Computed values

Crystal; Space group; Case; Method; Remark; E_f [eV]
HfZn3Zr2; P4/mmm; neutral missing Zr atom (VZr), 24-atom cell, from the pure elements; HSE06; doubtful: it includes the strain energy of another functional's geometry; 2.26